The reaction O-H* + MoOF4 → O-MoOF3* + HF on amorphous Al₂O₃ surface with an OH density of 7.2 nm⁻² (1.11 nm² supercell) was studied in optB88-vdW//r²SCAN+rVV10 (remark: not checked against measurements; one patch of a glass that a learned potential made; other bonds change too; the slab has a lower form), where its reaction energy (from the separated reactants to the adsorbed products) equals -1.50 eV, its reaction energy (from the separated reactants to the separated products) equals -1.07 eV and its desorption energy of the gaseous product equals 0.43 eV.
Within HSE06-D3(BJ)//r²SCAN+rVV10, the reaction O-H* + HfI4 → O-HfI3* + HI at a full inhibitor layer of (dimethylamino)trimethylsilane (bound by SiMe3(NMe2) + H* → SiC3H9* + C2H7N; 2.8 per nm²) on amorphous SiO₂ surface with an OH density of 4.1 nm⁻² (1.45 nm² supercell) (remark: not checked against measurements; one patch of a glass that a learned potential made; the slab has a lower form) is found to have a reaction energy (from the separated reactants to the adsorbed products) of 0.89 eV and a reaction energy (from the separated reactants to the separated products) of 0.90 eV.
Within optB88-vdW//rev-vdW-DF2, the reaction CH3CH2I* → C2H5* + I* on Co(0001) (remark: not checked against measurements) is found to have a reaction energy (each species adsorbed separately) of -1.16 eV.
Within r²SCAN+rVV10//rev-vdW-DF2, CH₂C(O)CC(CH)O* + O* → CH₂C(O)CC(C)O* + OH* on Mo(110) (remark: not checked against measurements) is found to have a reaction energy (each species adsorbed separately) of 0.74 eV.
Within PBE0-D3(BJ) on r²SCAN+rVV10 geometries, the reaction Hf-O + HCl → Hf-Cl + H-O of one molecule with one Hf-O bond in amorphous HfO2 (at one 2.21 Å bond picked for a low transition state, with the attacked Hf bonded to 7 O, and the leaving O to 3 Hf at angles of 93° and 122° to the bond) (remark: the same calculation in r2SCAN+rVV10 missed its lab check on reaction energies; a learned potential made the glass; other bonds change too; the search is unsure in glasses with a metal; the molecule falls apart with no barrier; the attacked bond doesn't fully break; includes a lasting rearrangement of the glass) is found to have a reaction energy (from the free gas and the empty glass, negative if favourable) of 0.64 eV.
SiH(a) → H(a) + Si(a) on the CoSi₂(111) surface terminated by Si was studied in optB88-vdW//rev-vdW-DF2 (remark: not checked against measurements), where its reaction energy (each species adsorbed separately) equals 0.07 eV.
the reaction C6H6* → cyclo[CCHCHCHCHCH]* + H* on Ir(211) was studied in rev-vdW-DF2 (remark: not checked against measurements), where its reaction energy (each species adsorbed separately) equals 0.11 eV.
the dissociation of adsorbed CH₃CH(CH₃)CH₂CH(CH₃)CH₃ into adsorbed CH₃CH(CH₃)CH₂C(CH₃)CH₃ and H on Ru(101̄5) was studied in rev-vdW-DF2 (remark: not checked against measurements), where its reaction energy (each species adsorbed separately) equals -0.17 eV.
the reaction Ni(iPr-amd)* + H* → Ni* + HiPr-amd* on Al/Ni-terminated NiAl(110) (HiPr-amd: N,N'-diisopropylacetamidine, iPr-amd: N,N'-diisopropylacetamidinate) was studied in rev-vdW-DF2 (remark: this method puts whole depositions too far uphill), where its reaction energy (each species adsorbed separately) equals 0.46 eV.
Within RPBE//rev-vdW-DF2, the reaction PH* → H* + P* on Ru/Si-terminated CsCl-type RuSi(110) (remark: not checked against measurements) is found to have a reaction energy (each species adsorbed separately) of -0.09 eV.
The reaction SiMe2(NMe2)2 → SiMe2(NMe2)* + NMe2* (SiMe2(NMe2)2 = bis(dimethylamino)dimethylsilane) on amorphous TiO2 with 4.1 OH per nm² (1.46 nm² cell) was studied in r²SCAN+rVV10 (remark: not checked against measurements; one patch of a glass that a learned potential made), where its reaction energy (from the separated reactants to the adsorbed products, with the surface annealed) equals -1.43 eV.
surface decomposition of SiBr₂Cl* to SiBrCl* + Br* on the Si termination of Mo₃Si(110) was studied in rev-vdW-DF2 (remark: not checked against measurements), where its reaction energy (each species adsorbed separately) equals 0.03 eV.
Within r²SCAN+rVV10, the reaction Si2H5* → SiH* + SiH4(g) (elimination from an adsorbed fragment; the group's SiH3 leaves with one of its own H atoms) at two bonded surface atoms (Ge-Si2H5 and Ge-H) on H/Si(110) surface, H-covered everywhere but the reaction site (1.25 nm² surface cell) (remark: not checked against measurements) is found to have a reaction energy (to the separated products) of 2.07 eV.
Within optB88-vdW//r²SCAN+rVV10, the reaction [C4H9S]* + MoO2Cl2 → Cl* + [C4H9S]MoO2Cl at a full inhibitor layer of butanethiol (bound by BuSH + OH* → C4H9S* + H2O; 5.2 per nm²), less one molecule per cell, on amorphous InGaZnO₄ surface with an OH density of 6.9 nm⁻² (1.16 nm² supercell) (remark: not checked against measurements; one patch of a glass that a learned potential made; the slab has a lower form) is found to have a reaction energy (from the separated reactants to the adsorbed products) of -0.80 eV.
Within optB88-vdW//r²SCAN+rVV10, the reaction Ru(EtCp)2 → C14H17Ru* + H* (by C-H scission, on the surface's metal atoms; Ru(EtCp)2 = bis(ethylcyclopentadienyl)ruthenium) at a full inhibitor layer of butanal (bound by butanal → C4H7O* + ½ H2; 5.6 per nm²), less one molecule per cell, on bare TiN(100) (1.78 nm² cell) (remark: not checked against measurements) is found to have a reaction energy (from the separated reactants to the adsorbed products) of 1.42 eV.
the formation of Al(CH₃CH(CH₂)CH₃)I* and CH₃CH(CH₂)CH₃* from Al(CH₃CH(CH₂)CH₃)2I* on the Al₃Ti(110) slab terminated by Al atoms was studied in RPBE//rev-vdW-DF2 (remark: this method puts whole depositions too far uphill), where its reaction energy (each species adsorbed separately) equals -0.50 eV.
Within rev-vdW-DF2//r²SCAN+rVV10, the reaction Si2H5* → SiH(SiH3)* + H* (decomposition of an adsorbed fragment; the group's H moves to a surface Si atom that is two bonds from its site, and its Si atom bonds to a surface Si atom that is two bonds from its site) at the two atoms of one dimer (Si-Si2H5 and Si-H) on clean Si(001)-(2×1) apart from the reaction site (2.36 nm² surface cell) (remark: not checked against measurements; a bare dimer is flat rather than buckled in some state) is found to have a reaction energy (to the product, at the best site found) of -0.69 eV.
The reaction [C5H8O2]H* + RuO4 → [C5H8O2]ORuO2(OH)* at a full inhibitor layer of pivalic acid (bound by tBuCOOH + NH2* → C5H9O2* + NH3; 3.4 per nm²), less one molecule per cell, on a-Si₃N₄ with an areal density of 4.3 per nm² for NH₂ and 4.3 per nm² for NH (1.16 nm² supercell) was studied in rev-vdW-DF2//r²SCAN+rVV10 (remark: not checked against measurements; its edge-sharing tetrahedra may be unusually reactive; one patch of a glass that a learned potential made; the slab has a lower form), where its reaction energy (from the separated reactants to the adsorbed products) equals -0.96 eV.
Within optB88-vdW//rev-vdW-DF2, SiBr₂CH₃(ads) → CH₃(ads) + SiBr₂(ads) on Si-terminated t-WSi₂(112) (remark: not checked against measurements) is found to have a reaction energy (each species adsorbed separately) of -0.19 eV.
loss of one H atom from adsorbed Ti(CH₃)₂ to the surface, forming Ti(CH₂)(CH₃)* and H*, on Si-terminated TiSi₂ (C54) (111) was studied in rev-vdW-DF2 (remark: this method puts whole depositions too far uphill), where its reaction energy (each species adsorbed separately) equals -0.06 eV.
Br–H bond scission of HBr* to Br* + H* over W(110) was studied in RPBE//rev-vdW-DF2 (remark: not checked against measurements), where its reaction energy (each species adsorbed separately) equals -2.34 eV.
Within r²SCAN+rVV10//rev-vdW-DF2, the reaction Rh(cod)(Cp)* + O* → Rh(cyclo[CH2CH2CHCHCH2CHCHCH])(Cp)* + OH* on Rh(111) (cod: 1,5-cyclooctadiene) (remark: this method puts whole depositions too far uphill; a bond is so stretched that an adsorbate may be little more than its pieces; the slab's lower magnetic state isn't used) is found to have a reaction energy (each species adsorbed separately) of -1.53 eV.
Within r²SCAN+rVV10//rev-vdW-DF2, the reaction Sc(acac)3* → Sc(acac)2* + acac* on Al/Sc-terminated Al3Sc(111) (acac: acetylacetonate) (remark: this method puts whole depositions too far uphill) is found to have a reaction energy (each species adsorbed separately) of 0.10 eV.
Within RPBE//rev-vdW-DF2, Ni(CH₂CHCH₂)₂* → Ni(CH₂CHCH₂)* + CH₂CHCH₂* on Ni-terminated δ-Ni₂Si(100) (b < a < c) (remark: this method puts whole depositions too far uphill) is found to have a reaction energy (each species adsorbed separately) of -0.67 eV.
the reaction Al(CH3)Cl* → AlCl* + CH3* on Cu(111) was studied in optB88-vdW//rev-vdW-DF2 (remark: this method puts whole depositions too far uphill), where its reaction energy (each species adsorbed separately) equals 0.59 eV.
Co(CH₂CHCH₂)(ad) + H(ad) → Co(ad) + CH₃CHCH₂(ad) on Co/Si-terminated CoSi(100) was studied in optB88-vdW//rev-vdW-DF2 (remark: this method puts whole depositions too far uphill), where its reaction energy (each species adsorbed separately) equals 0.42 eV.
Within rev-vdW-DF2, Mo(CO)₂(ads) → Mo(CO)(ads) + CO(ads) on Si-terminated t-MoSi₂(112) (remark: this method puts whole depositions too far uphill) is found to have a reaction energy (each species adsorbed separately) of 1.20 eV.
Within RPBE//rev-vdW-DF2, the elementary step Al(CH₃CH(CH₂)CH₃)3Cl* → Al(CH₃CH(CH₂)CH₃)2Cl* + CH₃CH(CH₂)CH₃* over the Al-terminated (100) surface of RuAl (remark: this method puts whole depositions too far uphill) is found to have a reaction energy (each species adsorbed separately) of -0.28 eV.
Ta(CH₃)F₄* → TaF₄* + CH₃* on Al-terminated Al₃Ta(110) was studied in r²SCAN+rVV10//rev-vdW-DF2 (remark: this method puts whole depositions too far uphill), where its reaction energy (each species adsorbed separately) equals 0.05 eV.
Within optB88-vdW//r²SCAN+rVV10, the reaction [C2H3O2]* + Ru(tmm)(CO)3 → [C2H3O2]Ru(tmm)(CO)2* + CO (Ru(tmm)(CO)3 = tricarbonyl(trimethylenemethane)ruthenium) at a full inhibitor layer of acetic acid (bound by AcOH + OH* → C2H3O2* + H2O; 3.4 per nm²) on amorphous WO₃ with 4.1 OH/nm² (model of the native oxide on W) (1.46 nm² supercell) (remark: not checked against measurements; one patch of a glass that a learned potential made) is found to have a reaction energy (from the separated reactants to the adsorbed products) of 0.58 eV and a reaction energy (from the separated reactants to the separated products) of 0.77 eV.
Within optB88-vdW//rev-vdW-DF2, the reaction Al(CH3)2(Cp)* → Al(CH3)2* + (Cp)* on Al-terminated θ-CuAl2(001) (remark: this method puts whole depositions too far uphill) is found to have a reaction energy (each species adsorbed separately) of -0.25 eV.
Within optB88-vdW//rev-vdW-DF2, the reaction SiC* → C* + Si* on Si-terminated NbSi2(10-12) (remark: not checked against measurements) is found to have a reaction energy (each species adsorbed separately) of 0.84 eV.